Formula  Symmetry  Functional  Result
N8 Na4 Pa1 U3  R-3m  r2SCAN shifted to the HSE06 gap  theoretical absorption threshold measured from the band-gap energy 0.15 eV; photon energy hν at the 10 per micron onset of direct absorption 4.37 eV; direct optical absorption coefficient α at λ = 589 nm 0.00 per μm; theoretical maximum power conversion efficiency of a 0.5 μm thick solar cell from direct absorption 7.2 %
Ag1 Bi2 Li1 S4  P2/m  HSE06 hybrid DFT  theoretical VBM–CBM gap 1.19 eV